First-principles data

When Cu2MgSiSe2S2 (Fmm2) is calculated with r2SCAN, the electronic permittivity is 6.59, the ionic permittivity is 2.20, the refractive index is 2.57, the birefringence is 0.135, the reflectance below the gap is 0.193 and the electronic polarisability is 25.1 Å³ per formula unit.
When copper magnesium chromium sulfide (Cu2MgCr4S8) (R-3m) is calculated with r²SCAN and HSE06, the electronic permittivity is 8.45, the ionic permittivity is 4.60, the refractive index is 2.91, the birefringence is 0.007, the reflectance below the gap is 0.238 and the electronic polarisability is 42.9 Å³ per formula unit.
We ran HSE06 on ZnInGaTeS3 (P1) and found that its electronic permittivity is 6.00, its refractive index is 2.45, its birefringence is 0.060, its reflectance below the gap is 0.177 and its electronic polarisability is 25.9 Å³ per formula unit.
When Ca3PN (Pm-3m) is calculated with r2SCAN, the electronic permittivity is 7.35, the ionic permittivity is 34.4, the refractive index is 2.71, the birefringence is 0.000, the reflectance below the gap is 0.213 and the electronic polarisability is 16.8 Å³ per formula unit.
We ran HSE06 on skutterudite Ge3Ir2S3 and found that its electronic permittivity is 11.1, its refractive index is 3.33, its birefringence is 0.030, its reflectance below the gap is 0.289 and its electronic polarisability is 26.6 Å³ per formula unit.
When Ag2Cu2TeO6 (C2/m) is calculated with r²SCAN and HSE06, the electronic permittivity is 4.05, the ionic permittivity is 5.30, the refractive index is 2.01, the birefringence is 0.156, the reflectance below the gap is 0.113 and the electronic polarisability is 18.2 Å³ per formula unit.
In the lab, Nb2O5 (B, C2/c) shows a refractive index of 2.64 (at 632.8 nm). We ran r2SCAN on Nb2O5 (P212121) and found that its electronic permittivity is 4.55, its ionic permittivity is 20.7, its refractive index is 2.13, its birefringence is 0.131, its reflectance below the gap is 0.131 and its electronic polarisability is 13.2 Å³ per formula unit.
We ran HSE06 on Sr2HfTiO6 (Fm-3m) and found that its electronic permittivity is 4.38, its refractive index is 2.09, its birefringence is 0.000, its reflectance below the gap is 0.125 and its electronic polarisability is 16.3 Å³ per formula unit.
We ran r²SCAN+U and HSE06 on calcium lanthanum chromium oxide (CaLa2CrO6) (P-1) and found that its electronic permittivity is 4.71, its ionic permittivity is 29.6, its refractive index is 2.17, its birefringence is 0.098, its reflectance below the gap is 0.136 and its electronic polarisability is 17.4 Å³ per formula unit.
When barium yttrium iridium oxide (Ba3YIrO6) (R-3c) is calculated with HSE06, the electronic permittivity is 4.39, the refractive index is 2.10, the birefringence is 0.127, the reflectance below the gap is 0.125 and the electronic polarisability is 22.5 Å³ per formula unit.
We ran r2SCAN on scandium niobium iridium antimonide (ScNbIr2Sb2) (Pmn2_1) and found that its electronic permittivity is 15.9, its ionic permittivity is 6.98, its refractive index is 3.99, its birefringence is 0.019, its reflectance below the gap is 0.359 and its electronic polarisability is 24.3 Å³ per formula unit.
We ran r²SCAN+U and HSE06 on hafnium titanium fluoride (HfTiF6) (R-3m) and found that its electronic permittivity is 2.12, its ionic permittivity is 2.51, its refractive index is 1.46, its birefringence is 0.013, its reflectance below the gap is 0.035 and its electronic polarisability is 9.12 Å³ per formula unit.
When CoW2Cl10 (Cc) is calculated with HSE06, the electronic permittivity is 5.30, the refractive index is 2.30, the birefringence is 0.925, the reflectance below the gap is 0.156 and the electronic polarisability is 44.6 Å³ per formula unit.
We ran HSE06 on AmI2 (P21/c) and found that its electronic permittivity is 4.83, its refractive index is 2.20, its birefringence is 0.073, its reflectance below the gap is 0.140 and its electronic polarisability is 15.7 Å³ per formula unit.
When CsH5P2O6 (C2/c) is calculated with HSE06, the electronic permittivity is 2.23, the refractive index is 1.49, the birefringence is 0.040, the reflectance below the gap is 0.039 and the electronic polarisability is 13.0 Å³ per formula unit.
When Ag2MnSiS4 (I-42m) is calculated with r²SCAN and HSE06, the electronic permittivity is 5.39, the ionic permittivity is 2.48, the refractive index is 2.32, the birefringence is 0.076, the reflectance below the gap is 0.158 and the electronic polarisability is 24.3 Å³ per formula unit.